r2SCAN gives a Ga atom (bonded to 4 O at 1.83 to 1.86 Å) in low-density non-crystalline InGaZnO₄ (mass density 5.53 g/cm³) (pristine structure from quench run 5) (remark: such values missed their lab check; a learned potential made the glass) a ⁷¹Ga NMR quadrupolar coupling parameter C_Q of -5.4 MHz and an electric-field-gradient (EFG) asymmetry η of 0.16. HSE06 on r²SCAN geometries gives a Ga atom (bonded to 4 O; to 5 O without the defect; 3.61 Å from the defect) at an O vacancy holding two H (charge 0; as two H on metals; the missing O was bonded to 3 Ga; nearest metals Ga at 1.8 Å, Ga at 1.8 Å, Ga at 2.5 Å, Ga at 3.1 Å and Ga at 3.5 Å) in amorphous Ga₂O₃ (a-Ga₂O₃) (remark: such values missed their lab check; a learned potential made the glass) a ⁷¹Ga NMR quadrupolar coupling parameter C_Q of 11.7 MHz.